Calculated properties

splitting of CH2NH2* into CH2* + NH2* on the mixed silicon/titanium-terminated Ti5Si3(0001) surface by rev-vdW-DF2 (remark: this method missed its lab check; the program warned about an electronic state) => activation barrier relative to the adsorbed reactant 0.70 eV
wurtzite ZnO with Co on 8.33% of the cation sites, stress-free, one quasi-random Zn44Co4O48 cell by HSE06 hybrid DFT (remark: not checked against measurements) => ε_11^S (static, ⊥ c) 8.09, static dielectric constant along c at fixed strain 8.99
bixbyite In2O3 [Ia-3], La on In's site, C2-symmetric In site, charge +2, no free-carrier scattering, 1e20 defects/cm³ by r2SCAN + T-matrix and Boltzmann transport (remark: this method missed its lab check on dopants that give free carriers; the defect's scattering is probably a little low; rough, as an atom is too loosely held to be harmonic) => k_L (T = 200 K) 9.91 W m⁻¹ K⁻¹, k_L (T = 400 K) 5.99 W m⁻¹ K⁻¹, k_L (T = 600 K) 4.54 W m⁻¹ K⁻¹
gaseous SF3Cl, name: chlorotrifluorosulfur by binary-encounter-Bethe (BEB) theory on G0W0 levels//ωB97X-D3(BJ) (remark: not checked against measurements) => electron kinetic energy at the ionisation cross-section peak (E_peak) 98 eV
wurtzite AlN [P63mc], Mn on Al's site, charge +2, spin 1, about C3v symmetry by DD-PBE0 on HSE06 geometries => combined contribution of all aluminum atoms to the net spin magnetisation 0.08 electrons, combined contribution of all manganese atoms to the net spin magnetisation 2.17 electrons, combined contribution of all nitrogen atoms to the net spin magnetisation -0.25 electrons
amorphous In-Ga-Zn oxide (In:Ga:Zn = 1:4:1), O atom (bonded to 3 Ga; 3.33 Å from the defect) at an O vacancy (charge 0; the missing O was bonded to 1 In, 1 Ga and 1 Zn; nearest metals In at 2.3 Å, Zn at 2.3 Å, Ga at 2.6 Å, Ga at 2.6 Å and Zn at 3.2 Å) by r2SCAN meta-GGA (remark: not checked against measurements; a learned potential made the glass; it may ionize in a larger cell; includes a lasting rearrangement of the glass; with the core hole its sign may differ) => O 1s binding energy shift in the initial-state approximation, relative to the O mean in the pristine film -0.28 eV, O 1s binding energy shift in the initial-state approximation, relative to the same atom without the defect -0.25 eV
bare Ag(111), ordered monolayer of the carboxylic acid C12H24O2 (R-COOH → RCOO* + ½ H2, R = undecyl), 4.63 molecules per nm², 1 per cell by BEEF-vdW on rev-vdW-DF2 geometries (remark: this kind of calculation missed its lab check; such changes were mostly too negative) => work function shift ΔΦ on coating -0.28 eV
(101) face of α-cristobalite (SiO2) bearing 4.9 single silanols (≡Si–OH) per square nanometre, reaction O-In(NMe2)2* + NH3 → O-In(NH2)(NMe2)* + HNMe2 (co-reactant's ligand exchange; following O-H* + In(NMe2)3 → O-In(NMe2)2* + HNMe2; the grafted In is bonded to one O and one OH of the surface), 1.63 nm² cell by r2SCAN+rVV10 (remark: the saddle covers only a later part of the step; the starting surface has a lower form) => lower limit of the transition-state imaginary vibrational frequency 386 1/cm
copper dialuminide [I4/mcm, tetragonal], substrate-free layer, 0.75 nm thick, parallel to the (101) plane, 12 atomic layers, both faces Al-terminated and cut 0.34 Å above the next Cu layer, with 4.3 O atoms/nm² adsorbed in an ordered layer on the top face, 300 K, current along [1-1-1] by RPBE on rescaled r2SCAN geometries (remark: not checked against measurements) => ballistic conductance per unit width 4.61 G₀/nm, specific ballistic conductance G_b/A 0.467 ×10¹⁵ S/m², ballistic conductance per area normalized to the bulk value 0.481, conductivity normalised by its bulk value at the same constant τ 0.314, ballistic conductance relative to the clean film along the same crystal direction 0.735
Cl on O's site in amorphous Ga-Zn oxide (Ga:Zn = 1:2) by r2SCAN meta-GGA (remark: a learned potential made the glass; not checked against measurements) => standard deviation over sites of the Fermi level, counted upwards from the conduction band minimum, at which the ion takes two electrons and parts into a neutral O vacancy and a distant ion (charge +1) 0.18 eV
GaN(0001), with three F for every four top Ga atoms, reaction Ga(OCH3)2* + F* + CH3OH(g) → Ga(OCH3)3* + HF(g) at a top Ga atom (originally bonded to 3 N and 3 F), 1.40 nm² cell by ωB97M-V//r2SCAN+rVV10 (remark: not checked against measurements; a state may be metastable; the polar slab has an unscreened field) => reaction energy of ligand uptake -0.03 eV
clean rutile TiO2(110) slab, ordered monolayer of the carboxylic acid C12H25NO2 (R-COOH → RCOO* + H*, R = 11-aminoundecyl, H* on a surface anion), 5.23 molecules per nm², 2 per cell by optB88-vdW on rev-vdW-DF2 geometries (remark: this kind of calculation missed its lab check; sensitive to the slab's thickness; such changes were mostly too negative; not every molecule is bonded to the surface; protons moved, so the layer isn't quite the equation's product) => ΔΦ (vacuum level shift, no band bending) -2.15 eV
the product complex of the gas-phase ligand exchange NiH(tmeda)Cl + SiH4 → NiH2(tmeda) + SiH3Cl, triplet; tmeda: tetramethylethylenediamine by PW6B95-D3(BJ)//ωB97X-D3(BJ) (ωB97X-V for some structures) (remark: not checked against measurements; a ground state's spin is unsure) => enthalpy relative to the separated reactants at 298 K 52.9 kJ mol⁻¹
BN [F-43m], recoiling N atom, bonded to 4 B, 184-atom cell at 0 K, kicked about 3° off [-1-1-1], 3° from pointing at a bonded neighbour, on a line that passes 0.1 Å from the B atom 1.6 Å ahead, one trajectory after a recoil of 97.2 eV by r2SCAN molecular dynamics => time of maximum E_pot 41.4 fs, displacement of the primary knock-on atom from its lattice site at maximum potential energy 0.63 Å, minimum B–B distance reached in the cell 1.31 Å, shortest B-N interatomic distance in the supercell during the trajectory 0.74 Å, minimum N–N distance reached in the cell 1.04 Å
C2H4 adsorbate on a substrate-free WSe2 monolayer, coverage 0.66 per nm², intact by r2SCAN+rVV10 => d_min(C_ads···Se_surf), nonbonded 3.60 Å, maximum adsorption-induced C–H bond length change 0.002 Å, largest change in carbon-carbon bond length on adsorption 0.001 Å
gas-phase formation of Mo(OH)4F2 and HF from Mo(OH)3F3 and H2O by protonolysis by r2SCAN-D4//ωB97X-D3(BJ) (remark: the same calculation in ωB97M-V missed its lab check on transition metals' reaction enthalpies) => heat of reaction ΔH at 298 K 28.7 kJ mol⁻¹